| Compound | Space group | System | Method | Remark | Result |
|---|---|---|---|---|---|
| Sn3Ba2O8 | C2/m | - | PBEsol+D3 | - | effective mass of electrons 0.36 mₑ |
| Au3Ca2 | P-3m1 | with the lattice vectors of Ca2Cu3 | WC | - | electronic density of states near the Fermi level (within about 0.2 eV) 0.374 states/eV per atom |
| Mg3Pd2In | P4/mmm | - | PBEsol | - | volume 17.7 Å³/atom |
| CuV2 | Fmmm | with the lattice vectors of V2Pd | r²SCAN+SOC | without LO-TO splitting | maximum zone-center phonon frequency (no LO-TO splitting) 283 1/cm |
| Ti4Zn3 | P6/mmm | - | r²SCAN+D3(BJ) | - | volume 15.0 Å³/atom |
| CrAu2O2 | P-3m1 | -0.5% (0001) biaxial strain | MS-PBEl | - | calculated bandgap energy 0.00 eV |
| Al4S4TeSe | Cm | - | PET-MAD-S 1.6+D3(BJ) (machine-learned potential) | - | shear modulus (VRH average) 20.39 GPa; E_VRH 50.66 GPa; highest zone-center phonon frequency of the computed cell 495.2 1/cm; E_mix (ref. Al2S2Se and Al2S2Te, both C2/m) 4.231 meV per atom; Poisson's ratio from the Hill-averaged bulk and shear moduli 0.242 |
| Cd3ZnAs8 | P-3m1 | - | r2SCAN | - | volume 21.3 Å³/atom |